SnAg$_{4}$ (C2/m) | DFT-PBEsol | average volume per atom: 18 Å³/atom
AuAgPt$_{2}$ (P2/m), (001) biaxial strain, ε = +2% | PET-MAD-S 1.6 (machine-learned potential) | average volume per atom: 16 Å³/atom
CuCo$_{2}$Hf$_{3}$ (P4/mmm) | SevenNet-l3i5 (machine-learned potential) | average volume per atom: 16 Å³/atom
OsNb$_{11}$ (Immm), at 6 gigapascals | MACE-MPA-0 (machine-learned potential) | average volume per atom: 17 Å³/atom